Calculated properties

With DFT-r2SCAN, we obtain for MgFeRh4Ga2 (P4/mmm) an absorption cross section per unit volume of a small sphere in water from 400 to 700 nm of 12 μm²/μm³ and an absorption cross section per unit volume of a small sphere in water from 700 to 1350 nm of 4.7 μm²/μm³.
Calculations on triclinic C<sub>7</sub>H<sub>10</sub>CoN<sub>2</sub>O<sub>11</sub> (P-1, #2) with r²SCAN+U+rVV10 yield a volume per atom of 9.1 Å^3/atom.
Calculations on chalcopyrite cadmium germanium diarsenide with GW (G₀W₀@HSE06) yield a calculated energy band gap of 0.62 eV. Experimentally, CdGeAs2 (I-42d) has a band gap of 0.53 eV (0 K).
Calculations on Rb2Mg3Cl8 (C2/m) with r²SCAN+rVV10 yield an energy above the hull (EAH) of 37 meV/atom, a cohesive energy of 3.61 eV atom⁻¹ and a D<sub>calc</sub> of 2.45 g cm⁻³.